{"formula": "3C-SiC", "case": "Cd dopant on a C site, net charge +4 per defect, number density 1 x 10^20/cm^3, scattering by free charge carriers excluded", "xc": "PBEsol (partly with r2SCAN force constants) + T-matrix and Boltzmann transport", "remark": "the same calculation in r2SCAN missed its lab check on dopants that give free carriers; the defect's scattering is probably a little low; from a small supercell, whose images affect the defect strongly", "relative reduction in κ_ph (300 K) [%]": 69, "defect-induced thermal resistivity at 300 K [m K/kW]": 4.6}